Calculations on NaNi4S2 (space group Cmmm) with r²SCAN yield an electrons per atom (filled shells, Ni 3d) of 8.8, a band centre from the Fermi level (filled shells, Ni 3d) of -2.19 eV, an electrons per atom (filled shells, S 3p) of 4.8 and a band centre from the Fermi level (filled shells, S 3p) of -5.09 eV.
Calculations on ScCoSn (space group Cmcm) with r²SCAN yield an electrons per atom (filled shells, Sn 5p) of 3.2 and a band centre from the Fermi level (filled shells, Sn 5p) of -3.10 eV.
With r²SCAN, we obtain for BaEr2S4 (barium erbium sulfide) (space group Pnma) an electrons per atom (filled shells, Ba 5p) of 6.0, a band centre from the valence band top (filled shells, Ba 5p) of -12.00 eV, an electrons per atom (filled shells, Er 5d) of 1.8, an electrons per atom (filled shells, S 3p) of 4.9 and a band centre from the valence band top (filled shells, S 3p) of -1.72 eV.
Calculations on Rb3AgNi2F9 (rubidium silver nickel fluoride) (space group C2/m) with r2SCAN+U yield an electrons per atom (filled shells, F 2p) of 5.7 and a band centre from the valence band top (filled shells, F 2p) of -2.88 eV.
Calculations on Er3Ga5O12 (erbium gallium oxide) (space group Ia-3d) with r²SCAN yield an electrons per atom (filled shells, Er 5d) of 1.1, a band centre from the valence band top (filled shells, Er 5d) of -2.43 eV, an electrons per atom (filled shells, Ga 4s) of 0.5, a band centre from the valence band top (filled shells, Ga 4s) of -5.10 eV, an electrons per atom (filled shells, Ga 4p) of 0.8 and a band centre from the valence band top (filled shells, Ga 4p) of -3.01 eV.
Calculations on Hf6WBi2 intermetallic (space group P-62m) with r²SCAN yield an electrons per atom (filled shells, Bi 6p) of 3.6 and a band centre from the Fermi level (filled shells, Bi 6p) of -3.79 eV.
With r2SCAN+U, we obtain for CaAgCu2F8 (space group I-4) an electrons per atom (filled shells, Ag 4d) of 9.3, a band centre from the valence band top (filled shells, Ag 4d) of -1.80 eV, an electrons per atom (filled shells, Cu 3d) of 9.1, a band centre from the valence band top (filled shells, Cu 3d) of -2.77 eV, an electrons per atom (filled shells, F 2p) of 5.7 and a band centre from the valence band top (filled shells, F 2p) of -2.54 eV.
With r2SCAN+rVV10, we obtain for Fr2LiVS4 (space group Fddd) an electrons per atom (filled shells, V 3d) of 3.7, a band centre from the valence band top (filled shells, V 3d) of -2.09 eV, an electrons per atom (filled shells, S 3p) of 4.8 and a band centre from the valence band top (filled shells, S 3p) of -1.54 eV.
With r²SCAN, we obtain for Ba3Ca4Sn4 intermetallic (space group Immm) an electrons per atom (filled shells, Ba 5p) of 6.0, a band centre from the valence band top (filled shells, Ba 5p) of -13.99 eV, an electrons per atom (filled shells, Sn 5s) of 1.7, a band centre from the valence band top (filled shells, Sn 5s) of -6.60 eV, an electrons per atom (filled shells, Sn 5p) of 4.3 and a band centre from the valence band top (filled shells, Sn 5p) of -1.16 eV.
Calculations on Y3RhIn5 intermetallic (space group P-62m) with r²SCAN yield an electrons per atom (filled shells, Y 4d) of 2.0, a band centre from the Fermi level (filled shells, Y 4d) of -1.88 eV, an electrons per atom (filled shells, Rh 4d) of 8.4, a band centre from the Fermi level (filled shells, Rh 4d) of -2.12 eV, an electrons per atom (filled shells, In 5s) of 1.0 and a band centre from the Fermi level (filled shells, In 5s) of -6.04 eV.
With r²SCAN, we obtain for Mo2Mn3Fe intermetallic (space group P6_3/mmc) an electrons per atom (filled shells, Mo 4d) of 5.4, a band centre from the Fermi level (filled shells, Mo 4d) of -2.38 eV, an electrons per atom (filled shells, Mn 3d) of 5.8, a band centre from the Fermi level (filled shells, Mn 3d) of -2.70 eV, an electrons per atom (filled shells, Fe 3d) of 6.8 and a band centre from the Fermi level (filled shells, Fe 3d) of -2.60 eV.
Calculations on Cs4KMg3F12 (space group Im-3m) with r²SCAN yield an electrons per atom (filled shells, Cs 5p) of 5.9, a band centre from the Fermi level (filled shells, Cs 5p) of -4.05 eV, an electrons per atom (filled shells, K 3p) of 6.0, a band centre from the Fermi level (filled shells, K 3p) of -8.89 eV, an electrons per atom (filled shells, F 2p) of 5.8 and a band centre from the Fermi level (filled shells, F 2p) of -0.84 eV.
Calculations on Ca2Cu4AlGe3 (calcium copper aluminum germanide) (space group P-4m2) with r²SCAN yield an electrons per atom (filled shells, Ge 4p) of 3.6 and a band centre from the Fermi level (filled shells, Ge 4p) of -2.94 eV.
Calculations on ScZnGa6 intermetallic (space group Cmmm) with r²SCAN yield an electrons per atom (filled shells, Ga 4p) of 2.1 and a band centre from the Fermi level (filled shells, Ga 4p) of -4.01 eV.
Calculations on ZnAu2F8 (zinc gold fluoride) (space group C2/m) with r2SCAN+rVV10 yield an electrons per atom (filled shells, Zn 3d) of 9.9, a band centre from the valence band top (filled shells, Zn 3d) of -3.84 eV, an electrons per atom (filled shells, Au 5d) of 8.6, a band centre from the valence band top (filled shells, Au 5d) of -2.84 eV, an electrons per atom (filled shells, F 2p) of 5.6 and a band centre from the valence band top (filled shells, F 2p) of -3.33 eV.
Calculations on CoSn(SO4)2 (space group P-1) with r2SCAN+U yield an electrons per atom (filled shells, Co 3d) of 7.2, a band centre from the valence band top (filled shells, Co 3d) of -2.46 eV, an electrons per atom (filled shells, Sn 5s) of 1.9, a band centre from the valence band top (filled shells, Sn 5s) of -3.49 eV, an electrons per atom (filled shells, Sn 5p) of 0.8 and a band centre from the valence band top (filled shells, Sn 5p) of -5.04 eV.